r²SCAN predicts that tetragonal AuCu2Y3 (P4/mmm, tetragonal) has a permittivity at 633 nm (ε1) of -4.0 and a permittivity at 633 nm (ε2) of 5.8. r²SCAN+rVV10 gives trigonal AgCeCl6Tl (P-31c, trigonal) a distance to the next valence band of 0.04 eV. r²SCAN gives rhombohedral F6SnSr (R-3, rhombohedral) a r2SCAN gap without the coupling of 6.71 eV. r²SCAN gives orthorhombic BaCuGe3Sr (Fmmm, orthorhombic) a mean Bader charge (Ba) of 1.23 e, a mean Bader charge (Sr) of 1.41 e, a mean Bader charge (Cu) of -0.34 e and a mean Bader charge (Ge) of -0.76 e.